Calculated properties

Crystal & Space group & Case & Functional & Result \\
\hline
Au4In4Sn3Sb & P1 & - & DFT-r2SCAN & mean density of states in a window of roughly ±0.4 eV centred on EF 0.368 states/eV per atom \\
ordered CaRh2In0.5Ga1.5 & C222 & - & r2SCAN+SOC & mean density of states in a window of roughly ±0.4 eV centred on EF 0.388 states/eV per atom \\
Pt7Cu5 & P4mm & Ag substituting for Cu (site 3 of 5), 20% Ag & r2SCAN+SOC & mean density of states in a window of roughly ±0.4 eV centred on EF 0.882 states/eV per atom \\
Ru5Co & P-3m1 & Cu_Co, doped with 12.5% copper & DFT-r2SCAN & mean density of states in a window of roughly ±0.4 eV centred on EF 0.843 states/eV per atom; spin polarization P close to the Fermi level -5.93 %; total magnetic moment per cell 11.9 μB; largest local spin magnetic moment μ_spin 1.903 μB \\
ordered NbWS1.5Se2.5 & Pm & - & HISS & mean density of states in a window of roughly ±0.4 eV centred on EF 0.281 states/eV per atom \\
IrAl3 & P6_3/mmc & - & MN15-L & mean density of states in a window of roughly ±0.4 eV centred on EF 0.209 states/eV per atom \\
D024 TiPt3 & P63/mmc & Ga substituting for Pt (site 1 of 2), 1 in 24 & DFT-HSE06 & mean density of states in a window of roughly ±0.4 eV centred on EF 0.376 states/eV per atom \\
La3Ir2 & R-3 & Hf_La (14-fold site), 1-in-18 replacement & DFT-PBEsol & mean density of states in a window of roughly ±0.4 eV centred on EF 0.798 states/eV per atom \\